DFT results

- Na3Bi (P-3c1), (10-10) surface, 13.5 Å film: r²SCAN+D4 electron affinity (EA) 3.32 eV